Computed values

orthorhombic HRhS₂ (#31), two-dimensional crystal, 1 layer thick by TM (remark: doubtful: it includes the strain energy of another functional's geometry) => formation energy -0.35 eV/atom
TiMoPt2Al4 (Pmm2) by LAK => calculated band gap 0.00 eV
orthorhombic Y₄Cd₄Al₃Ga (#44) by PBEsol => density of states within about 0.4 eV of the Fermi level 0.604 states/eV per atom
tetragonal BaFeCoP₂ (#119) by PET-OMat-S (machine-learned potential) => bulk modulus 85 GPa
LaIrSiP (P4/nmm), neutral Si-on-Ir antisite, 32-atom cell by vdW-DF2 => density of states within about 0.4 eV of the Fermi level 0.352 states/eV per atom
monoclinic La₂PdNiCu (#11) by HSEsol => density of states within about 0.2 eV of the Fermi level 0.521 states/eV per atom
tetragonal ZnGa₂SiAs₄ (#121), In substitutional on Ga, 1 out of 10 by PBEsol => substitution energy 0.39 eV
monoclinic CdSnO₂ (#11), (110) surface, 8.3 Å thin film by HSE12 => calculated band gap 2.23 eV
hexagonal ScCoGe (#189), (10-10) surface, 16.5 Å thin film by HSE06 (remark: doubtful: it includes the strain energy of another functional's geometry) => surface energy 2.24 J/m2
orthorhombic Sn₂SbSe₄ (#43), (100) surface, 10.4 Å thin film by r2SCAN+rVV10 (remark: doubtful: it includes the strain energy of another functional's geometry) => surface energy 0.40 J/m2
rhombohedral VSe₂H (#160) by LDA => mean electron effective mass 0.80 m_e
V2Ru (Cmcm), (001) surface, 10.5 Å film by PBEsol => work function 4.78 eV
trigonal InAlPSb (#156), (11-20) surface, 6.3 Å thin film by PBEsol => surface energy 0.51 J/m2
Be2Zn3Se5 (R3m) by MACE-MPA-0 (machine-learned potential) => volume 21.2 Å³/atom
trigonal BaScP₂O₈ (#164) by TM => density of states within about 0.4 eV of the Fermi level 0.674 states/eV per atom
SbSe₂, two-dimensional crystal by MS0 => work function 5.32 eV